With PBEsol+DMFT at 600 K with a fixed double counting, paramagnetic, we obtain for Fe7Ge (space group Im-3m) (double counting: fixed, kelvin: 600) an energy gap from paramagnetic DMFT of 0.0 eV, a DMFT long-time local moment along one axis in the paramagnetic state, maximum over sites of 2.3 μ_B and a largest single-axis instantaneous local moment from dynamical mean-field theory of 2.59 μ_B.
With PBEsol+DMFT at 600 K, paramagnetic, we obtain for cubic spinel CoFe2O4 (double counting: following, kelvin: 600) an energy gap from paramagnetic DMFT of 4.3 eV, a DMFT long-time local moment along one axis in the paramagnetic state, maximum over sites of 4.7 μ_B and a largest single-axis instantaneous local moment from dynamical mean-field theory of 4.76 μ_B.
Calculations on hollandite-type KV4O8 (double counting: following, kelvin: 600) with PBEsol+DMFT at 600 K, paramagnetic yield an energy gap from paramagnetic DMFT of 0.0 eV, a mass enhancement m*/m from DFT+DMFT of 3.2, a Sommerfeld coefficient γ per formula unit from DMFT of 117.5 mJ/(mol K²), a DMFT long-time local moment along one axis in the paramagnetic state, maximum over sites of 1.1 μ_B and a largest single-axis instantaneous local moment from dynamical mean-field theory of 1.68 μ_B.
With PBEsol+DMFT at 600 K with U = 6.2 eV, paramagnetic, we obtain for MnAl2O4 spinel (space group Fd-3m, no. 227) (u: 6.2, double counting: following, kelvin: 600) an energy gap from paramagnetic DMFT of 4.8 eV, a DMFT long-time local moment along one axis in the paramagnetic state, maximum over sites of 4.8 μ_B and a largest single-axis instantaneous local moment from dynamical mean-field theory of 4.84 μ_B.
Calculations on Ba3MnSe5 (space group P63/m, no. 176) (double counting: following, kelvin: 600) with PBEsol+DMFT at 600 K, paramagnetic yield an energy gap from paramagnetic DMFT of 0.8 eV, a DMFT long-time local moment along one axis in the paramagnetic state, maximum over sites of 4.8 μ_B and a largest single-axis instantaneous local moment from dynamical mean-field theory of 4.81 μ_B.
Calculations on rock salt CoO (space group Fm-3m, no. 225) (double counting: following, kelvin: 600) with PBEsol+DMFT at 600 K, paramagnetic yield an energy gap from paramagnetic DMFT of 3.2 eV, a DMFT long-time local moment along one axis in the paramagnetic state, maximum over sites of 2.9 μ_B and a largest single-axis instantaneous local moment from dynamical mean-field theory of 2.89 μ_B.
With PBEsol+DMFT at 600 K with a fixed double counting, paramagnetic, we obtain for BaMnRuP2 (space group P4/mmm) (double counting: fixed, kelvin: 600) an energy gap from paramagnetic DMFT of 0.0 eV, a DMFT long-time local moment along one axis in the paramagnetic state, maximum over sites of 3.4 μ_B and a largest single-axis instantaneous local moment from dynamical mean-field theory of 3.63 μ_B.
With PBEsol+DMFT at 1200 K with a fixed double counting, paramagnetic, we obtain for L10 FeNi (double counting: fixed, kelvin: 1200) an energy gap from paramagnetic DMFT of 0.0 eV, a DMFT long-time local moment along one axis in the paramagnetic state, maximum over sites of 2.1 μ_B and a largest single-axis instantaneous local moment from dynamical mean-field theory of 2.50 μ_B.